Calculated properties

Crystal & Symmetry & Functional & Result \\
\hline
TlMgAsO$_4$·6H$_2$O & Pmn2$_1$ & r2SCAN+rVV10 & number of 6s electrons per thallium atom in filled states 2.0; centroid of the occupied Tl 6s PDOS (E$_{VBM}$ = 0) -2.40 eV; number of 6p electrons per thallium atom in filled states 0.5; centroid of the occupied Tl 6p PDOS (E$_{VBM}$ = 0) -1.88 eV; number of 1s electrons per hydrogen atom in filled states 0.4; centroid of the occupied H 1s PDOS (E$_{VBM}$ = 0) -6.49 eV \\
HfZrAuIn intermetallic & P4mm & r2SCAN & number of 5s electrons per indium atom in filled states 1.0; E$_F$-referenced center of mass of the occupied In 5s partial DOS -6.26 eV; number of 5p electrons per indium atom in filled states 2.3; E$_F$-referenced center of mass of the occupied In 5p partial DOS -2.99 eV \\
Nb$_{12}$Al$_3$Sn intermetallic & Pmmm & r2SCAN & number of 5p electrons per tin atom in filled states 2.8; E$_F$-referenced center of mass of the occupied Sn 5p partial DOS -3.22 eV \\
CaAuScTe3 & P21/m & r2SCAN+rVV10 & number of 5p electrons per tellurium atom in filled states 4.8; centroid of the occupied Te 5p PDOS (E$_{VBM}$ = 0) -2.95 eV \\
LaCo2Ga5 & Immm & r2SCAN & number of 5d electrons per lanthanum atom in filled states 2.1; E$_F$-referenced center of mass of the occupied La 5d partial DOS -2.45 eV; number of 4f electrons per lanthanum atom in filled states 0.2; E$_F$-referenced center of mass of the occupied La 4f partial DOS -1.41 eV; number of 3d electrons per cobalt atom in filled states 8.0; E$_F$-referenced center of mass of the occupied Co 3d partial DOS -1.54 eV \\
C$_{13}$H$_5$ClO$_9$Ru$_3$ & P$\bar{1}$ & r2SCAN+rVV10 & number of 4d electrons per ruthenium atom in filled states 7.0; centroid of the occupied Ru 4d PDOS (E$_{VBM}$ = 0) -2.90 eV; number of 1s electrons per hydrogen atom in filled states 0.7; centroid of the occupied H 1s PDOS (E$_{VBM}$ = 0) -5.50 eV; number of 2p electrons per carbon atom in filled states 2.4; centroid of the occupied C 2p PDOS (E$_{VBM}$ = 0) -5.57 eV \\
Zr$_5$ZnSb$_2$ (zirconium zinc antimonide) & I4/mcm & r2SCAN & number of 5p electrons per antimony atom in filled states 3.6; E$_F$-referenced center of mass of the occupied Sb 5p partial DOS -3.57 eV \\
Sc3AgGa & Cmcm & r2SCAN & number of 3d electrons per scandium atom in filled states 1.8; E$_F$-referenced center of mass of the occupied Sc 3d partial DOS -1.40 eV; number of 4d electrons per silver atom in filled states 9.7; E$_F$-referenced center of mass of the occupied Ag 4d partial DOS -5.33 eV; number of 4s electrons per gallium atom in filled states 1.3; E$_F$-referenced center of mass of the occupied Ga 4s partial DOS -6.39 eV \\
LiHgBr$_3$ (lithium mercury bromide) & Cmc2$_1$ & r2SCAN+rVV10 & number of 5d electrons per mercury atom in filled states 10; centroid of the occupied Hg 5d PDOS (E$_{VBM}$ = 0) -5.61 eV; number of 4p electrons per bromine atom in filled states 5.6; centroid of the occupied Br 4p PDOS (E$_{VBM}$ = 0) -1.47 eV \\
K$_4$CrO$_{10}$N$_2$ & P2$_1$/c & r2SCAN & number of 3p electrons per potassium atom in filled states 6.0; centroid of the occupied K 3p PDOS (E$_{VBM}$ = 0) -11.22 eV; number of 3d electrons per chromium atom in filled states 3.9; centroid of the occupied Cr 3d PDOS (E$_{VBM}$ = 0) -3.36 eV; number of 2p electrons per nitrogen atom in filled states 1.8; centroid of the occupied N 2p PDOS (E$_{VBM}$ = 0) -7.68 eV \\
Au$_2$InSb (gold indium antimonide) & Amm2 & r2SCAN & number of 5s electrons per antimony atom in filled states 1.8; E$_F$-referenced center of mass of the occupied Sb 5s partial DOS -9.15 eV; number of 5p electrons per antimony atom in filled states 3.3; E$_F$-referenced center of mass of the occupied Sb 5p partial DOS -3.62 eV \\
C12H19Ga & P-1 & r2SCAN+rVV10 & number of 4s electrons per gallium atom in filled states 0.9; centroid of the occupied Ga 4s PDOS (E$_{VBM}$ = 0) -4.93 eV; number of 4p electrons per gallium atom in filled states 1.3; centroid of the occupied Ga 4p PDOS (E$_{VBM}$ = 0) -2.93 eV; number of 2p electrons per carbon atom in filled states 3.3; centroid of the occupied C 2p PDOS (E$_{VBM}$ = 0) -4.01 eV \\